Calculated properties

compound & space group & system & theory & remark & result \\
\hline
VZnGa2 & I-4m2 & +2.4% uniaxial strain along [001] & DFT-r2SCAN & - & volume 14.5 Å³/atom \\
Ca2Fe2Ge2N & C2/m & - & DFT-PBEsol & - & calculated band gap 0.00 eV \\
V2Ga3 & P-1 & - & r2SCAN-L & - & energy of formation -0.13 eV/atom \\
GdAgS2 & R-3m & - & MACE-MPA-0 (machine-learned potential) & - & elastic constant C44 7.94 GPa; Poisson's ratio (Hill average) 0.376; longitudinal speed of sound in a polycrystal 3.644 km/s; transverse speed of sound in a polycrystal 1.623 km/s; elastic Debye temperature 194.6 K \\
TiMoReS6 & Cm & +2.4% uniaxial strain along [100] & r2SCAN+D3(BJ) & - & density of states within about 0.2 eV of the Fermi level 0.172 states/eV per atom; energy relative to the unstrained cell 0.905 meV/atom; uniaxial stress, positive in tension 0.697 GPa \\
Ga2AlAs3 & I-4m2 & -1.2% biaxial strain in the (001) plane & DFT-r2SCAN & without LO-TO splitting & top optical phonon 389 cm-1 \\
Mg2Cu3ZnO6 & Pm & - & rev-vdW-DF2 & doubtful: a missing or small moment may come from starting with too little spin, or none & density of states within about 0.4 eV of the Fermi level 0.287 states/eV per atom \\
TaCu2Al5 & I4/mmm & - & r2SCAN+rVV10 & - & volume 14.3 Å³/atom \\
Mg2MoN3 & C2/c & - & DFT-HSE06 & - & volume 11.7 Å³/atom \\
GeHfO3 & Pm-3m & - & TM & - & median energy of the optical transitions 4.459 eV \\
Zn3Se2S & Pm & - & DFT-r2SCAN & - & density 4.939 g/cm³; mean distance to the nearest neighbour 2.383 Å; lattice constant a 6.816 Å; lattice constant b 3.937 Å; lattice constant c 9.940 Å; β of the conventional cell 103.2 ° \\
Ti5CuAl4 & P4/mmm & - & DFT-r2SCAN & - & volume 15.6 Å³/atom \\